When a C atom (bonded to H, O and 2 C) of intact adsorbed iPrOH on surface of dried amorphous SiO2, with exposed Si atoms under strain and 1.4 free OH per square nanometre (adsorbate coverage of 0.69 per nm²) is calculated with r2SCAN+rVV10 (remark: one small patch, and a learned potential made the glass; the surface is metastable, as it has a lower form; at best metastable, as a reacted form is lower), the C–H bond length is 1.09 angstrom, the C–O bond length is 1.50 angstrom, the bonded C–C distance is 1.51 angstrom and the height relative to the topmost heavy atom of the surface before adsorption is 0.8 angstrom.